Calculated properties

Compound	Symmetry	System	Functional	Remark	Result
gaseous c-C4H2F6	-	name: 1,1,2,2,3,3-hexafluorocyclobutane	binary-encounter-Bethe (BEB) theory on Hartree-Fock orbitals with an ωB97M-V threshold	not checked against measurements; its ionization threshold is unsure	electron-impact ionization rate constant (Maxwellian EEDF, Te = 2 eV) 3.2e-17 m³/s; electron-impact ionization rate constant (Maxwellian EEDF, Te = 3 eV) 4.3e-16 m³/s; electron-impact ionization rate constant (Maxwellian EEDF, Te = 5 eV) 4.8e-15 m³/s; electron-impact ionization rate constant (Maxwellian EEDF, Te = 10 eV) 4.1e-14 m³/s
HfZrO4	Cmmm	interstitial Ti	DD-RSH-CAM	a lower state may be missing; this method missed its lab check on levels	emission linewidth at 300 K for hole capture by the +3 charge state 0.78 eV
C	Fd-3m	in biaxial tension in (100), equal strains in the plane, free along its normal	r²SCAN	-	separation r(C–C) of the neighboring atoms pulled apart most when biaxially strained by 0% 1.541 Å; separation r(C–C) of the neighboring atoms pulled apart most when biaxially strained by 0.8% 1.548 Å; separation r(C–C) of the neighboring atoms pulled apart most when biaxially strained by 2% 1.559 Å; separation r(C–C) of the neighboring atoms pulled apart most when biaxially strained by 4% 1.578 Å; separation r(C–C) of the neighboring atoms pulled apart most when biaxially strained by 6% 1.597 Å; separation r(C–C) of the neighboring atoms pulled apart most when biaxially strained by 8% 1.616 Å
AlN	-	V_{Al}–Y_{Al} center, net magnetization 2 μB (q = +1), 3 μB (q = 0), metastable geometry for q = +1	HSE06	the same atoms are lower as another defect; may be a broken-symmetry spin state; the spin is unsure	mass-weighted structural difference ΔQ = (Σ mi ΔR_i²)^½ between charge states +1 and 0 1.97 amu^½ Å; largest atom displacement on changing charge state, +1/0 0.20 Å
orthorhombic Ni2Si	-	-	r2SCAN+SOC	not checked against measurements	G/A (ballistic) across (001) 0.593 ×10¹⁵ S/m²; G/A (ballistic) across (100) 0.670 ×10¹⁵ S/m²; G/A (ballistic) across (010) 0.637 ×10¹⁵ S/m²; G/A (ballistic) across (110) 0.667 ×10¹⁵ S/m²; G/A (ballistic) across (101) 0.667 ×10¹⁵ S/m²; G/A (ballistic) across (011) 0.631 ×10¹⁵ S/m²
gas-phase abstraction Ru(C2H5)Cp(CO)2 + H → Ru(CH3CH)Cp(CO)2 + H2	-	-	ωB97X-D3(BJ)	-	entropy of activation at 298 K and 1 bar (doublet pathway, from separated reactants) -96.9 J/(mol K); vibrational zero-point component of Δ‡H on the doublet PES referenced to the separated reactants -6.3 kJ mol⁻¹
gaseous Ru(acac)⁻	-	quintet, anion of: (acetylacetonato)ruthenium	ωB97X-D3(BJ)	-	zero-point energy correction 3.031 eV
wurtzite GaN with Ca on 4.17% of the cation sites and Ta on 2.08% of the cation sites	-	stress-free, one quasi-random Ga45Ca2TaN48 cell	HSE06	not checked against measurements	basal-plane static dielectric constant at fixed strain 9.63; static dielectric constant parallel to c at constant strain, ε∥^S 10.81
one copper adatom on a 1×1 commensurate nickel overlayer two atomic layers thick on Co(0001)	-	-	r2SCAN+rVV10	this method missed its lab check on metal adatoms; the added element's arrangement is assumed	adatom binding energy relative to the free atom (negative = bound) -3.332 eV
a shorted capacitor of wurtzite GaN (0001) between CoAl(110) electrodes	-	8 cation planes thick, CsCl-type CoAl strained to fit the film, abrupt single-domain model, at the interface that the polarization points toward	r2SCAN+rVV10	not checked against measurements	distance between the film's outermost cation plane and the first electrode plane 2.37 Å; rumpling of the electrode's first atomic plane 0.14 Å; area-normalized Bader charge of the adjacent half-electrode -0.66 e/nm²; average Bader charge of the film's outermost N atoms -1.58 e; maximum height of the film's N atoms above its outermost cation plane -0.68 Å
gas-phase dissociative ionization e⁻ + Ti(NMe2)4 → Ti(NMe2)3 + NMe2⁺ + 2 e⁻	-	-	r2SCAN-D4//ωB97X-D3(BJ)	not checked against measurements; a ground state's spin is unsure; the ion is taken intact, though it has a lower isomer	minimum energy thermochemically required for the reaction at 0 K 11.94 eV
surface dissociation step Al(C2H5)2I* + * → Al(C2H5)2* + I* on Al/Sc-terminated Al3Sc(111)	-	-	harmonic transition-state theory on r2SCAN+rVV10//rev-vdW-DF2	the same calculation in rev-vdW-DF2 missed its lab check on barriers; no saddle, as the path falls straight to the products	300 °C reverse rate constant per site at unit coverages, log10(k/s⁻¹) 10.9; log10 of the reactive uptake coefficient per gas-surface collision at T = 300 °C 0.0
interstitial hydrogen in amorphous indium zinc oxide (In:Zn = 1:1)	-	sample #7 (162 atoms), Fermi level at the CBM, relative to ½H2	HSE06 (relaxed in HSE06)	a learned potential made the glass; not checked against measurements; includes a lasting rearrangement of the glass	E_form at the most stable site (OH beside 2 trapped e⁻, q = -1) 0.44 eV
cation-codoped polar orthorhombic Hf0.5Zr0.5O2 containing Lu (12.5% of cation sites) and Ta (12.5% of cation sites)	-	zero external stress, one special quasi-random Hf12Zr12Lu4Ta4O64 cell, domain-wall-free switching with interchange of the spacer and polar layers	r²SCAN	not checked against measurements	reaction energy of polarization switching, E_final − E_initial, without dopant rearrangement -6.1 meV per formula unit; Psp (half the switching charge along c) 51.4 μC/cm²
amorphous HfO2 with 6.7 OH per 100 Å² of surface	-	reaction OH* + triazole → C2H2N3* + H2O (triazole = 1,2,4-triazole), supercell area 1.19 nm², p_gas = 10 Pa	transition-state theory on HSE06-D3(BJ)//r2SCAN+rVV10	r2SCAN+rVV10 missed its lab check on sticking probabilities; a lower path may exist; one patch of a glass that a learned potential made	common logarithm of the net per-site reaction rate in s⁻¹ at 150 °C, competition from other reactions ignored 2.8; common logarithm of the net per-site reaction rate in s⁻¹ at 250 °C, competition from other reactions ignored 4.4; common logarithm of the net per-site reaction rate in s⁻¹ at 350 °C, competition from other reactions ignored 4.4; common logarithm of the net per-site reaction rate in s⁻¹ at 450 °C, competition from other reactions ignored 4.3
Ru	No. 194	(0001) cleavage through a layer of interstitial N, nitrogen sheet concentration 3.95/nm², equivalent to 1 in every 4 primitive planar cells, neutral supercell, split at an interlayer distance of 2.13 Å	RPBE on rescaled r2SCAN geometries	not checked against measurements	segregation energy per N atom from the bulk to the relaxed fracture surface (negative for an embrittler) -2.92 eV; relative change in relaxed cleavage energy compared with the pristine crystal -37.1 %; relaxed cleavage energy (sum over both faces) 3.06 J m⁻²
phase change Sn2F4 (solid) → Sn2F4 (gas)	-	molecules joined by long bonds, space group C2/c, 4 formula units per primitive cell	r2SCAN-D4//rev-vdW-DF2	the same calculation in rev-vdW-DF2 missed its lab check on differences between like compounds	static energy of sublimation ΔE_sub, phonons and molecular vibrations excluded 183.0 kJ mol⁻¹; ΔH_sub(298 K) 179.6 kJ mol⁻¹; D4 term of the sublimation energy excluding zero-point and thermal effects 32.7 kJ mol⁻¹
an O vacancy holding one H in amorphous In-Ga oxide (In:Ga = 2:1)	-	mean over 8 sites with 2 In + 1 Ga around the site	HSE06	a learned potential made the glass; not checked against measurements; the RPA puts such levels lower in energy; leaves out sites that trap nothing; some of its traps are shallow in r2SCAN, and may ionise in a larger cell	(+/−) charge transition level below the CBM -0.99 eV; energy separation EC − ET for the +1/-1 transition, each charge state having made any downhill hop -1.11 eV
Σ5 (001) twist grain boundary in fcc Ag	-	-	r²SCAN	not checked against measurements	separation energy per unit area with respect to the crystal's relaxed free surfaces 1.54 J m⁻²; energy per unit area to cleave the defect-free crystal along the boundary planes 1.99 J m⁻²
amorphous InGaZnO4 of low density (4.75 g/cm³)	-	Ga atom (bonded to 4 O; 3.09 Å from the defect) at interstitial H (charge -1; as H on metal; nearest metals Ga at 1.7 Å, Zn at 1.8 Å, Ga at 3.1 Å, In at 3.4 Å and In at 3.5 Å)	r²SCAN	such values missed their lab check; a learned potential made the glass; usually not the lowest form at this charge	C_Q(⁷¹Ga) 21.1 MHz; quadrupolar asymmetry parameter ηQ 0.48
a-InGaZnO (In:Ga:Zn = 2:1:1)	-	Zn atom (bonded to 4 O; 3.05 Å from the defect) (the higher in coupling of 2 such) at an O vacancy holding two H (charge 0; as two H on metals; the missing O was bonded to 2 Ga and 1 Zn; nearest metals Ga at 1.9 Å, Zn at 1.9 Å, Ga at 2.2 Å, Ga at 2.8 Å and In at 3.6 Å)	HSE06 on r2SCAN geometries	such values missed their lab check; a learned potential made the glass; includes a lasting rearrangement of the glass	⁶⁷Zn quadrupolar coupling constant C_Q 22.7 MHz
gas-phase dissociative electron attachment e⁻ + SiMe(NEt2) → Si(NEt2) + CH3⁻	-	-	r2SCAN-D4//ωB97X-D3(BJ)	not checked against measurements	minimum energy thermochemically required for the reaction at 0 K 2.94 eV
breakdown of Ir(CH2CHCH2)2(CH2CHCH) already adsorbed on iridium (111) into Ir(CH2CHCH2)2* and CH2CHCH*	-	-	rev-vdW-DF2	-	breaking Ir-C bond distance at the TS 3.69 Å; modulus of the imaginary harmonic frequency of the transition structure on a rigid slab 86 cm-1; q_ads(TS), net Bader charge -0.23 e; zero-point vibrational energy correction to the forward reaction barrier -0.04 eV
amorphous indium gallium oxide with an atomic In:Ga ratio of 1:5	-	nearest metal to an H on metal at an O vacancy holding one H (charge -1; with two electrons trapped on metals)	HSE06 ΔSCF on r2SCAN geometries	not checked against measurements; a learned potential made the glass; without the cell's charged background, about 0.2 eV higher per unit of positive charge; some sites include a lasting rearrangement of the glass; most sites are probably less stable than at charge +1	mean Ga 2p core-level binding-energy shift over 6 Ga sites (relative to the Ga mean in the defect-free film) -0.15 eV; minimum Ga 2p core-level binding-energy shift over 6 Ga sites (relative to the Ga mean in the defect-free film) -0.39 eV; highest gallium 2p binding-energy shift among the 6 sites occupied by gallium, with that element's mean in the defect-free film taken as zero 0.13 eV